Calculated properties

Compound	Symmetry	Method	D_calc [g/cc]	Energy above the convex hull of competing phases [meV per atom]	E_coh [eV/atom]
Al2H3F3	P1	r2SCAN	2.40	37	4.04
PbMg2SnO6	R-3	r2SCAN+rVV10	6.72	20	4.83